Compound & Space group & Method & Remark & Result \\
\hline
Tl2HgSnSe4 & No. 121 & r2SCAN + spin-orbit coupling & The undoped crystal's own electrons and holes change the coefficient by 10 μV/K or more up to 10¹⁹ per cm³ at 900 K, and the second set's often at heavier doping and lower temperature too. Those values hang on the gap, and on giving electrons and holes the same relaxation time. r2SCAN usually makes a gap too narrow. HSE06 gives these bands a gap of 0.91 eV & intrinsic conductivity per unit relaxation time (σ/τ) at T = 600 K 0.0040 ×10¹⁸ per Ω m s; intrinsic conductivity per unit relaxation time (σ/τ) at T = 900 K 0.083 ×10¹⁸ per Ω m s \\
Ca2Ge & No. 62 & HSE06 + spin-orbit coupling & - & intrinsic conductivity per unit relaxation time (σ/τ) at T = 600 K 0.0036 ×10¹⁸ per Ω m s; intrinsic conductivity per unit relaxation time (σ/τ) at T = 900 K 0.072 ×10¹⁸ per Ω m s \\
ZrRh3B & No. 221 & HSE06 + spin-orbit coupling & - & intrinsic conductivity per unit relaxation time (σ/τ) at room temperature 17 ×10¹⁸ per Ω m s; intrinsic conductivity per unit relaxation time (σ/τ) at T = 600 K 18 ×10¹⁸ per Ω m s; intrinsic conductivity per unit relaxation time (σ/τ) at T = 900 K 20 ×10¹⁸ per Ω m s \\
AgBiZnO4 & Imma & r2SCAN + spin-orbit coupling & The undoped crystal's own electrons and holes change the coefficient by 10 μV/K or more up to 10²¹ per cm³ at 300 K, up to 10²¹ at 600 K and up to 10²¹ at 900 K, and the second set's often at heavier doping and lower temperature too. Those values, of which some even have their sign reversed, hang on the overlap, and on giving electrons and holes the same relaxation time. r2SCAN can close a real gap. HSE06 gives these bands a gap of 0.37 eV; The holes are so heavy that they may hop rather than move in bands, which the calculation assumes & intrinsic conductivity per unit relaxation time (σ/τ) at room temperature 6.0 ×10¹⁸ per Ω m s; intrinsic conductivity per unit relaxation time (σ/τ) at T = 600 K 11 ×10¹⁸ per Ω m s; intrinsic conductivity per unit relaxation time (σ/τ) at T = 900 K 17 ×10¹⁸ per Ω m s \\
BiScS3 & No. 11 & HSE06 + spin-orbit coupling & - & intrinsic conductivity per unit relaxation time (σ/τ) at T = 900 K 0.0015 ×10¹⁸ per Ω m s \\
Cu2MgGeSe4 & I-42m & HSE06 + spin-orbit coupling & - & ratio of a-axis electrical conductivity to relaxation time at 600 K without doping 5.4e-05 ×10¹⁸ per Ω m s; ratio of a-axis electrical conductivity to relaxation time at 900 K without doping 0.0043 ×10¹⁸ per Ω m s; undoped conductivity σ along lattice vector c divided by scattering time τ at 600 K 5.8e-05 ×10¹⁸ per Ω m s; undoped conductivity σ along lattice vector c divided by scattering time τ at 900 K 0.0044 ×10¹⁸ per Ω m s \\
Bi4GeTe6S & No. 164 & HSE06 + spin-orbit coupling & - & ratio of a-axis electrical conductivity to relaxation time at room temperature without doping 0.30 ×10¹⁸ per Ω m s; ratio of a-axis electrical conductivity to relaxation time at 600 K without doping 1.5 ×10¹⁸ per Ω m s; ratio of a-axis electrical conductivity to relaxation time at 900 K without doping 3.5 ×10¹⁸ per Ω m s \\
NdPdAs & No. 194 & r2SCAN + spin-orbit coupling & The undoped crystal's own electrons and holes change the coefficient by 10 μV/K or more up to 10²⁰ per cm³ at 300 K, up to 10²¹ at 600 K and up to 10²¹ at 900 K, and the second set's often at heavier doping and lower temperature too. Those values, of which some even have their sign reversed, hang on the overlap, and on giving electrons and holes the same relaxation time. r2SCAN can close a real gap. In the DFT code and without spin-orbit coupling, HSE06 gives these bands no gap & ratio of a-axis electrical conductivity to relaxation time at room temperature without doping 100 ×10¹⁸ per Ω m s; ratio of a-axis electrical conductivity to relaxation time at 600 K without doping 110 ×10¹⁸ per Ω m s; ratio of a-axis electrical conductivity to relaxation time at 900 K without doping 110 ×10¹⁸ per Ω m s; undoped conductivity σ along lattice vector c divided by scattering time τ at room temperature 31 ×10¹⁸ per Ω m s; undoped conductivity σ along lattice vector c divided by scattering time τ at 600 K 37 ×10¹⁸ per Ω m s; undoped conductivity σ along lattice vector c divided by scattering time τ at 900 K 42 ×10¹⁸ per Ω m s \\